First-principles data

With HSE06 hybrid DFT, we obtain for HfInZnZr (space group P4mm) (on the lattice of HfTiZnIn) a lowest optical phonon frequency at Γ (imaginary shown as negative) of 103.4 cm⁻¹.
With r2SCAN meta-GGA, we obtain for Fe4Si3Zr (space group P4/mmm) a V/N of 11.5 A^3/atom.